## ZrTi2N3(001) slab (space group Immm), 13.9 Å thick
LDA results
density of states N(E) averaged over approximately E_F ± 0.2 eV: 0.397 states/eV per atom

## HfNb3N4(100) slab (space group Imm2), 6.0 Å thick
r2SCAN results
density of states N(E) averaged over approximately E_F ± 0.2 eV: 0.485 states/eV per atom

## HfSeTe (space group P-3m1), atomically thin sheet, 1L nanosheet
LDA results
density of states N(E) averaged over approximately E_F ± 0.2 eV: 0.243 states/eV per atom

## L10 PtFe (space group P4/mmm), (110) surface, 5.7 Å film
AM05 results
density of states N(E) averaged over approximately E_F ± 0.2 eV: 1.014 states/eV per atom
spin polarisation of the electronic states near the Fermi level: -52.96 %
highest spin magnetic moment among all atomic sites: 3.228 μ_B

## Ni2B(101) slab (space group I4/mcm), 8.1 Å thick
PBE+rVV10L results
density of states N(E) averaged over approximately E_F ± 0.2 eV: 0.636 states/eV per atom

## MnP-type NiSi (space group Pnma), (110) surface, 5.6 Å film
vdW-DF2 results
density of states N(E) averaged over approximately E_F ± 0.2 eV: 0.509 states/eV per atom

## MoGeSi(010) slab (space group P21/m), 6.8 Å thick
PBEsol results
density of states N(E) averaged over approximately E_F ± 0.2 eV: 0.373 states/eV per atom

## PtNi3Al4(110) slab (space group P4/mmm), 6.1 Å thick
LDA results
density of states N(E) averaged over approximately E_F ± 0.2 eV: 0.466 states/eV per atom

## Hf2PtCu(110) slab (space group P4/mmm), 9.4 Å thick
PBE results
density of states N(E) averaged over approximately E_F ± 0.2 eV: 0.949 states/eV per atom

## WSiGe(010) slab (space group Pmmn), 12.1 Å thick
LDA results
density of states N(E) averaged over approximately E_F ± 0.2 eV: 0.662 states/eV per atom

## TiSnSe4 (space group P2/m), atomically thin sheet, 2L
PBEsol results
density of states N(E) averaged over approximately E_F ± 0.2 eV: 0.224 states/eV per atom

## Li4NiPdAs4 (space group C2/m)
PBEsol results
density of states N(E) averaged over approximately E_F ± 0.2 eV: 0.196 states/eV per atom

## CoNiSi2 (space group P21), (001) surface, 4.5 Å film
PBE results
density of states N(E) averaged over approximately E_F ± 0.2 eV: 0.564 states/eV per atom

## osbornite (TiN), (001) surface, 14.7 Å thick
PBEsol results
density of states N(E) averaged over approximately E_F ± 0.2 eV: 0.445 states/eV per atom

## ZnIn2(101) slab (space group I4/mcm), 6.5 Å thick
LDA results
density of states N(E) averaged over approximately E_F ± 0.2 eV: 0.539 states/eV per atom

## PbBi(001) slab (space group Fm-3m), 12.8 Å thick
PBEsol results
remark: doubtful
density of states N(E) averaged over approximately E_F ± 0.2 eV: 0.598 states/eV per atom

## TaVC(11-20) slab (space group P3m1), 7.5 Å thick
WC results
density of states N(E) averaged over approximately E_F ± 0.2 eV: 0.759 states/eV per atom

## HfZrNbN3(11-20) slab (space group P3m1), 6.3 Å thick
PBEsol results
density of states N(E) averaged over approximately E_F ± 0.2 eV: 0.530 states/eV per atom

## MnFe, (101)-oriented slab, roughly 8 Å in thickness, a {111} face of the cubic parent, outermost manganese substituted with platinum
PW91 results
remark: doubtful: the cells may be in different spin or electronic states, so their differences needn't come from the stated change
density of states N(E) averaged over approximately E_F ± 0.2 eV: 1.159 states/eV per atom

## AgInSn(010) slab (space group Cm), 8.5 Å thick
PBE results
remark: doubtful
density of states N(E) averaged over approximately E_F ± 0.2 eV: 0.291 states/eV per atom

## MnAlGe, (100)-oriented slab, ~8 Å thick
optB86b-vdW results
density of states N(E) averaged over approximately E_F ± 0.2 eV: 0.664 states/eV per atom
spin polarisation of the electronic states near the Fermi level: -12.92 %
highest spin magnetic moment among all atomic sites: 2.543 μ_B

## IrPtSi2(010) slab (space group Pmc21), 12.2 Å thick
PBE results
remark: doubtful
density of states N(E) averaged over approximately E_F ± 0.2 eV: 0.210 states/eV per atom

## GeSSe (space group P2/m), atomically thin sheet, 1L nanosheet
PBE+D3(BJ) results
density of states N(E) averaged over approximately E_F ± 0.2 eV: 0.145 states/eV per atom

## Ni3Fe (space group I4/mmm)
PBE results
density of states N(E) averaged over approximately E_F ± 0.2 eV: 1.017 states/eV per atom
mean Fermi velocity ⟨v_F⟩: 2.366 10⁵ m/s
spin polarisation of the electronic states near the Fermi level: -68.50 %
highest spin magnetic moment among all atomic sites: 2.826 μ_B
experimental value: Ni3Fe (Cu3Au type (L1_2), Pm-3m): ordered moment 2.97 μB (for Fe, 298 K, neutron diffraction and magnetization)

## rock-salt AlAs
WC results
density of states N(E) averaged over approximately E_F ± 0.2 eV: 0.418 states/eV per atom
mean Fermi velocity ⟨v_F⟩: 7.411 10⁵ m/s

## B2 NiAl
PBEsol results
density of states N(E) averaged over approximately E_F ± 0.2 eV: 0.423 states/eV per atom
mean Fermi velocity ⟨v_F⟩: 7.283 10⁵ m/s

## dhcp Pd(0001) slab (space group P63/mmc), 11.3 Å thick
PBEsol results
density of states N(E) averaged over approximately E_F ± 0.2 eV: 2.201 states/eV per atom

## HfTiSi4(010) slab (space group Amm2), 7.2 Å thick
r2SCAN results
density of states N(E) averaged over approximately E_F ± 0.2 eV: 0.664 states/eV per atom

## ZrTiN2 (space group R-3m)
PBEsol results
density of states N(E) averaged over approximately E_F ± 0.2 eV: 0.385 states/eV per atom
mean Fermi velocity ⟨v_F⟩: 6.912 10⁵ m/s

## Au2CuSn3(10-10) slab (space group P-3m1), 3.7 Å thick
PBEsol results
density of states N(E) averaged over approximately E_F ± 0.2 eV: 0.518 states/eV per atom

## hcp Sc (space group P63/mmc), (10-10) surface, 11.5 Å film
r2SCAN+rVV10 results
density of states N(E) averaged over approximately E_F ± 0.2 eV: 1.758 states/eV per atom

## VCoB2(100) slab (space group I-4m2), 5.9 Å thick
PBEsol results
density of states N(E) averaged over approximately E_F ± 0.2 eV: 0.755 states/eV per atom